{"compound": "Cd3Hg3S4Te2", "space_group": "P3m1", "system": "As substituting for Te (site 1 of 2), 1 in 6", "method": "PBEsol", "substitution energy E_sub [eV]": 0.59}
{"compound": "HfBaS3(001)", "space_group": "Pnma", "system": "3.5 Å thick film", "method": "r2SCAN", "IP [eV]": 4.93}